Calculated properties

PET-OMat-S (machine-learned potential) gives MgPtPd2 (space group P4/mmm) a volume of 16 Å³/atom. DFT-PBEsol gives SiGe7 (space group P-4m2) (uniaxial strain ∥ [110]: -3%) a volume of 22 Å³/atom. HSE03 gives the La-Au-Ga compound LaAuGa2 (space group R-3m) a volume of 22 Å³/atom. DFT-PBEsol gives the Ta-Pd compound Ta3Pd (space group Cmmm) a volume of 17 Å³/atom.